Simulation summary

When an O atom (bonded to 2 In and 2 Zn at 1.99 to 2.17 Å) in amorphous In-Ga-Zn oxide (In:Ga:Zn = 2:1:2) (defect-free, quenched sample 2) is calculated with r2SCAN (remark: such values missed their lab check; a learned potential made the glass), the ¹⁷O quadrupole coupling constant (C_Q) is -2.21 MHz and the EFG asymmetry parameter η is 0.36.

When an O atom (bonded to 2 In and 2 Zn; 3.73 Å from the defect) at an O vacancy (charge 0; the missing O was bonded to 3 In and 1 Zn; nearest metals In at 1.8 Å, In at 2.0 Å, Zn at 2.1 Å, In at 2.6 Å and Ga at 3.3 Å) in a-In–Ga–Zn–O with cation ratio In:Ga:Zn = 2:1:1 is calculated with r2SCAN (remark: such values missed their lab check; a learned potential made the glass), the ¹⁷O quadrupole coupling constant (C_Q) is -1.62 MHz and the EFG asymmetry parameter η is 0.51.

When an O atom (bonded to 2 In and 1 Ga; 3.69 Å from the defect) at an O vacancy holding one H (charge -1; as H on metal; the missing O was bonded to 2 In, 1 Ga and 1 Zn; nearest metals In at 1.6 Å, In at 2.0 Å, Zn at 2.2 Å, Ga at 3.3 Å and Ga at 3.4 Å) in a-InGaZnO4 is calculated with r2SCAN (remark: such values missed their lab check; a learned potential made the glass; metals trap two of the electrons, and in HSE06 such forms are almost never as stable as charge +1; the sign means little, as η is near 1), the ¹⁷O quadrupole coupling constant (C_Q) is -3.80 MHz and the EFG asymmetry parameter η is 0.95.

When an O atom (bonded to 2 In, 1 Ga and 1 Zn; to 2 In and 1 Zn without the defect; 2.49 Å from the defect) at interstitial H (charge -1; as H on metal; nearest metals In at 1.8 Å, In at 2.1 Å, Zn at 2.5 Å, Ga at 2.5 Å and Zn at 3.2 Å) in a-In–Ga–Zn–O with cation ratio In:Ga:Zn = 4:2:3 is calculated with LAK on r²SCAN geometries (remark: such values missed their lab check; a learned potential made the glass; usually not the lowest form at this charge), the ¹⁷O quadrupole coupling constant (C_Q) is -1.87 MHz.

When an O atom (bonded to 2 In and 1 Zn; to 2 In and 1 Ga without the defect; 1.68 Å from the defect) at interstitial H (charge -1; as a hydroxyl; nearest metals Ga at 2.6 Å, In at 2.7 Å, In at 2.8 Å, In at 2.9 Å and Zn at 2.9 Å) in a-In–Ga–Zn–O with cation ratio In:Ga:Zn = 1:4:1 is calculated with r2SCAN (remark: such values missed their lab check; a learned potential made the glass; metals trap two of the electrons, and in HSE06 such forms are almost never as stable as charge +1; includes a lasting rearrangement of the glass), the ¹⁷O quadrupole coupling constant (C_Q) is 3.15 MHz and the EFG asymmetry parameter η is 0.26.

We ran LAK on r²SCAN geometries on an O atom (bonded to 1 In and 3 Zn; 2.58 Å from the defect) at an O vacancy holding one H (charge -1; as H on metal; the missing O was bonded to 1 In, 1 Ga and 2 Zn; nearest metals In at 1.9 Å, Ga at 1.9 Å, Zn at 2.4 Å, Zn at 2.4 Å and Zn at 3.4 Å) in a-In–Ga–Zn–O with cation ratio In:Ga:Zn = 2:1:3 (remark: such values missed their lab check; a learned potential made the glass; it may ionize in a larger cell; metals trap two of the electrons, and in HSE06 such forms are almost never as stable as charge +1; the sign means little, as η is near 1) and found that its ¹⁷O quadrupole coupling constant (C_Q) is -1.48 MHz.

We ran r2SCAN on an O atom (bonded to 3 Ga at 1.83 to 1.97 Å) in a-Ga2O3 (quenched, defect-free, sample ID 1) (remark: such values missed their lab check; a learned potential made the glass) and found that its ¹⁷O quadrupole coupling constant (C_Q) is 5.43 MHz and its EFG asymmetry parameter η is 0.40.

When an O atom (bonded to 2 In, 1 Ga and 1 Zn at 1.86 to 2.26 Å) in a-In–Ga–Zn–O with cation ratio In:Ga:Zn = 1:1:2 (quenched, defect-free, sample ID 6) is calculated with r2SCAN (remark: such values missed their lab check; a learned potential made the glass), the ¹⁷O quadrupole coupling constant (C_Q) is -2.42 MHz and the EFG asymmetry parameter η is 0.22.